Calculated properties

Formula; Symmetry; System; Method; Remark; Result
gaseous GeMeF2; -; name: difluoro(methyl)germanium; binary-encounter-Bethe (BEB) theory on Hartree-Fock orbitals with an ωB97M-V threshold; not checked against measurements; "total ionisation cross section σ_ion for 10 eV electrons 0.0463 Å²; total ionisation cross section σ_ion for 12 eV electrons 0.214 Å²; total ionisation cross section σ_ion for 15 eV electrons 0.494 Å²; total ionisation cross section σ_ion for 20 eV electrons 1.62 Å²; total ionisation cross section σ_ion for 30 eV electrons 4.00 Å²; total ionisation cross section σ_ion for 50 eV electrons 6.30 Å²"
Zr(Hf) substitutional point defect at the 180° domain wall with (100) wall plane in FE orthorhombic Pca2_1 HfO2; -; defect of charge 0 at (0.5, 0, 0.5) in paraelectric parent coordinates, one per 51 Å² of wall, tetragonal pattern unreversed, polar layers unshifted, oxygen staying within its cation tetrahedron as the wall advances; r2SCAN on r2SCAN+rVV10 geometries; "not checked against measurements; the fixed cell favours places midway through a step; depends on the cell's width"; "easier-direction activation barrier for a domain-wall step across the defect 0.300 eV; Eb (wall step through the defect, harder direction) 0.301 eV; maximum cumulative energy rise as the domain wall passes the defect, easier direction 0.325 eV; overall barrier to wall passage through the defect, higher-barrier direction 0.325 eV"
2H-WS2 (P63/mmc) with Br on 6.25% of the S sites (2.3×10²¹ cm⁻³); -; bulk layered crystal, periodic array of neutral dopants, at the undoped r2SCAN+rVV10 lattice, no spin-orbit coupling; r2SCAN on r2SCAN+rVV10 geometries; "not checked against measurements; one dopant per cell can't show mixed charge states"; number of conduction electrons per impurity atom 1
[NbOCl(OH)3(H2O)]⁻ = [NbOCl(OH)4]²⁻ + H⁺ (aqueous); -; -; PBE0-D3(BJ)/SMD//B3LYP-D4 with 12 explicit outer waters; "the same calculation in ωB97M-V/SMD missed its lab check; the method's mean absolute error on like measurements is 2.2 log units; a species often fell apart among outer waters"; pKa value at 25 °C 7.4
N4Si3; -; recoil event initiated on the nitrogen sublattice, single run in a 182-atom β-Si3N4 supercell at 0 K, 17.2 eV primary knock-on atom on a threefold axis with 3 Si nearest neighbours, launched roughly 3° from directly away from one of them, 58° from head-on with a bonded atom, 92° from [0001], on a line missing the N atom 2.5 Å ahead by 1.2 Å; r2SCAN molecular dynamics; -; "PKA displacement at t = 26.35 fs 2.39 angstrom; PKA displacement at t = 38.96 fs 2.42 angstrom; PKA displacement at t = 59.05 fs 2.53 angstrom; PKA displacement at t = 89.37 fs 2.54 angstrom; PKA displacement at t = 131.22 fs 2.68 angstrom; PKA displacement at t = 194.38 fs 3.11 angstrom"
Mo(110) with adsorbed C2H2 and no other surface species or termination layer; -; adsorbed as the whole molecule, 0.89 per square nanometre; r2SCAN+rVV10; -; "E_def,surf 0.11 eV; energy cost of distorting the adsorbate from its free geometry to its adsorbed geometry 3.61 eV; interaction term of the adsorption energy, with adsorbate and surface in their deformed geometries -8.19 eV; ΔEc,nl on adsorption (nonlocal dispersion term) -0.27 eV; ΔZPE of adsorption 0.06 eV; highest harmonic wavenumber of the adsorbate 3023 cm-1"
diamond (C); -; substitutional Sb dopant (Sb_C), ground-state configuration in each charge state; hybrid DFT (HSE06); -; "lowest eigenvalue of the elastic dipole tensor in charge state 0 (positive for lattice expansion) 38.7 eV; median of the three elastic dipole tensor eigenvalues for the defect with charge 0 (positive when the crystal tends to expand) 57.3 eV; highest principal component of the elastic dipole tensor, P_max (charge state 0, positive for expansion of the host) 57.3 eV"
gaseous SnH2Br; -; name: bromodihydridotin; ωB97M-V//ωB97X-D3(BJ); not checked against measurements; "vertical ionisation energy (VIE) 8.60 eV; adiabatic IP 7.71 eV; E(neutral) − E(anion) with both at the neutral equilibrium geometry 1.90 eV; adiabatic electron affinity EA_ad 2.60 eV; anion VDE 3.07 eV"
chain-C6 adsorbed on Si-terminated Mo3Si(110); -; chain-C6: a chain of bare carbon atoms; optB88-vdW//rev-vdW-DF2; the same calculation in rev-vdW-DF2 missed its lab check; E_form using CH4 gas and H2 gas as references 10.42 eV
Ga-doped polar orthorhombic Hf0.5Zr0.5O2 (Pca2₁) with Ga on 6.25% of cation sites and charge-compensating vacancies on 1.56% of O sites; -; uniform cation-plane-crossing switching path through Pbcm (oxygen crosses), (111) film, ε_biax = +1%, one quasirandom Hf15Zr15Ga2O63 cell; DFT (PBEsol); "the same calculation in r2SCAN+rVV10 missed its lab check; real films switch at far lower fields"; "forward intrinsic coercive field (maximum-slope estimate from the switching path) 15.7 MV/cm; ideal coercive field from the steepest point of the switching energy profile, backward 16.4 MV/cm"
clean W(110); -; "tetrakis(dimethylamido)hafnium adsorbed on a full inhibitor layer of trichloro(propyl)silane (bound by Si(nPr)Cl3 → SiC3H7* + 3 Cl*; 1.3 per nm²), A = 1.48 nm² per cell"; rev-vdW-DF2//r2SCAN+rVV10; "not checked against measurements; the inhibitors move aside, over an unknown barrier"; molecular adsorption energy (negative if bound) -1.16 eV
transition state for the oxidative addition reaction RhCl(CO)2 + NH3 → RhH(NH2)Cl(CO)2 in the gas phase; -; singlet PES; ωB97X-D3(BJ); -; "abs(ν_imag) 870 cm-1; Hirshfeld group charge Q of the atoms originating from the first reactant 0.08 e"
CuAu-I AlAs2Ga; -; Ga-site Bi (Bi_Ga), alloy with an ordered atomic arrangement; DD-RSH-CAM; -; "nearest-neighbour Bi–As distance, charge state +2 2.66 angstrom; off-center displacement of Bi (charge state +2) 0.02 angstrom; nearest-neighbour Bi–As distance, charge state +1 2.72 angstrom; off-center displacement of Bi (charge state +1) 0.02 angstrom; nearest-neighbour Bi–As distance, charge state 0 2.75 angstrom; off-center displacement of Bi (charge state 0) 0.09 angstrom"
gallium nitride; -; Ga-site Tc, spin state with total moment 2 μB for defect charge +2 and 1 μB for defect charge +1; hybrid DFT (HSE06); such energies were too low in their lab check; "vertical PL energy, conduction band electron captured by the defect at q = +2 1.18 eV; vertical excitation energy from the defect level to the CBM, initial charge state +1 2.24 eV; vertical photoluminescence energy for hole capture at charge +1 0.97 eV; E_opt (vertical), hole photoionization to the valence band from charge +2 2.03 eV"
LaNiGa; P21/c; r2SCAN structure, axes a < b < c; DFT (r2SCAN); -; ratio λ/⟨σ⟩ of mean free path to direction-averaged conductivity (constant λ) 30.9 ×10⁻¹⁶ Ω m²
gas-phase reaction Al(N(CH3)2)2(iPr-amd) → AlH(N(CH3)2)(iPr-amd) + CH3NCH2; -; iPr-amd: N,N'-diisopropylacetamidinate; r2SCAN-D4//PBE0-D3(BJ); not checked against measurements; reaction enthalpy ΔrH at T = 298 K 170.2 kJ/mol
otherwise H-covered Ge(110); -; "band of the Ge-H stretch of GeH bonded to three Ge (mixed with the Si-H stretch of SiH bonded to Ge; one mode per cell) at the reacting site after the step SiH3* → SiH* + H2(g) (at two bonded surface atoms (Ge-SiH3 and Ge-H)), 1.4 nm² cell"; DFT (PBEsol); the product may have lower forms; vibrational frequency in the harmonic approximation 2009 cm-1
amorphous InGaZnO4 with 6.9 OH per nm²; -; F atom (bonded to Zn and Ga of the surface) of reacted NF3 (split into FNO (with O from the slab, with no bond to the surface), F (on Ga and Zn) and F (on Ga)), coverage 0.86 per nm²; PBEsol ΔSCF on r2SCAN+rVV10 geometries; "its lab check passed, but had no case like this; one small patch, and a learned potential made the glass; the surface is metastable, as it has a lower form; other products may be lower"; binding energy Eb of the fluorine 1s level with respect to the vacuum level of the surface without adsorbates (calibrated to one measured line) 689.80 eV
wurtzite AlN with Ca on 12.5% of the cation sites and Hf on 12.5% of the cation sites; -; stress-free, one quasi-random Al36Ca6Hf6N48 cell, single domain; r2SCAN+rVV10; not checked against measurements; "piezoelectric constant e33 1.94 C/m²; piezoelectric constant e31 -0.66 C/m²; piezoelectric constant e15 -0.29 C/m²; piezoelectric stress constant e31,f of a clamped thin film -1.60 C/m²"
tetragonal (P42/nmc) HfO2 with Gd on 12.5% of the cation sites and compensating vacancies on 3.12% of the O sites; -; clamped to the polar phase's (111) plane at -2% biaxial strain, in its own lowest orientation, one quasi-random Hf28Gd4O62 cell; DFT (PBEsol); "not checked against measurements; the tetragonal cell is distorted, and is tetragonal only on average"; mean optical dielectric constant 5.06
Si-site Ni at the (110) twin boundary in NiSi (MnP structure type); -; a single antisite in a boundary cell of area 0.68 nm²; RPBE; "not checked against measurements; the fracture surfaces are metastable"; ΔW_sep per antisite atom (Rice-Wang, negative for embrittlement), antisite atom in its lowest-energy site on either fracture surface 0.26 eV
bare m-ZrO2(-111) surface; -; ordered monolayer of the alcohol C12H26O (R-OH → RO* + H*, R = dodecyl, H* on a surface anion), 1-molecule cell, 2.25 molecules/nm²; BEEF-vdW on rev-vdW-DF2 geometries; not checked against measurements; average reaction energy per adsorbate (uncoated surface and gas as reference, negative = favourable) -1.89 eV
HF-induced Ge-Ge bond breaking in Ge(GeH3)F2-GeH3 (a germanium cluster model) in water; -; adduct-free direct pathway, 1 M etchant, 3 added explicit waters; r2SCAN-D4/SMD//B3LYP-D4; "this method missed its lab check; the vibrations don't confirm a saddle"; Gibbs energy of the first transition state relative to the separated reactants (Ge-F forms, Ge-Ge breaks and 2 H transfers, 25 °C) 140.2 kJ/mol
amorphous In-Ga-Zn-O (In:Ga:Zn = 2:2:1); -; Ga atom (bonded to 4 O at 1.83 to 1.94 Å), undefected host, quenched structure no. 7; DFT (r2SCAN); "such values missed their lab check; a learned potential made the glass"; "C_Q(⁷¹Ga) 20.0 MHz; ηQ 0.52"
dissociation of adsorbed CCHCHC into 2 adsorbed CHC on Ru(10-11); -; -; rev-vdW-DF2; this method missed its lab check; Ea from the adsorbed reactant 1.47 eV
an isolated pair of neutral Zn and Bi atoms; -; lowest electronic state found, head-on collision, by centre-of-mass energy; scalar-relativistic CCSD(T); "not checked against measurements; lacks spin-orbit coupling, which matters here"; "r_min at 1 eV 2.212 angstrom; r_min at 3 eV 1.966 angstrom; r_min at 10 eV 1.693 angstrom; r_min at 30 eV 1.435 angstrom; r_min at 100 eV 1.161 angstrom"
zb-Al0.67Sc0.33N:Si with Si on 18.8% of cation sites and compensating cation vacancies on 6.25%; -; fully relaxed, single Al20Sc16Si9N48 SQS; DFT (LDA); not checked against measurements; a-axis lattice constant 4.456 angstrom
ZB InP; -; H–Be complex (H_i–Be_In), charge 0, C3v symmetry, local vibrational mode: the highest of 7 found about its light atoms, mainly a stretch of P-H; DFT (r2SCAN); further local modes may be missing; "mode kinetic energy fraction on the defect H 0.97; mode KE fraction on one P (1.42 Å from defect H) 0.03; tilt of the defect H atom's oscillation direction away from ⟨111⟩ 0 degrees"
bare TiN(100); -; "reaction [C2H6N]* + Ru(PhEt)(Et-chd) → [C2H6N]Ru(PhEt)* + Et-chd (Ru(PhEt)(Et-chd) = (1-ethyl-1,4-cyclohexadiene)(ethylbenzene)ruthenium) at a full inhibitor layer of bis(dimethylamino)dimethylsilane (bound by SiMe2(NMe2)2 → SiC4H12N* + C2H6N*; 1.1 per nm²), less one molecule per cell,, 1.78 nm² cell"; r2SCAN+rVV10; "not checked against measurements; from a constrained structure, not a true saddle; its electronic state is in doubt"; "energy of the transition state with respect to the separated reactants 2.50 eV; transition-state energy relative to the adsorbed state 3.74 eV"
chlorine solute at the Σ11[1-10](113) symmetrical tilt grain boundary in face-centered cubic copper; -; substituted for the most compressed Cu atom, one solute atom per 0.85 nm² of grain boundary; DFT (r2SCAN); this method missed its lab check; impurity segregation energy with respect to the substitutional position in bulk Cu (negative = attractive) 0.00 eV
(11-20)-oriented 180° wall in LiTaO3 (R3c); -; Y-wall, c-plane biaxial strain +2%; HSE06 on r2SCAN+rVV10 geometries; not checked against measurements; "γDW 69.6 mJ/m²; energy barrier for domain-wall motion by one step, per unit area 15.0 mJ/m²"
gas-phase reaction SeMe(NH2) → SeMe + NH2; -; -; a collision-limit estimate on PBE0-D3(BJ); not checked against measurements; "maximum possible log10 k∞ at 200 °C, k∞ in s⁻¹ -8.3; maximum possible log10 k∞ at 300 °C, k∞ in s⁻¹ -3.8; maximum possible log10 k∞ at 400 °C, k∞ in s⁻¹ -0.6"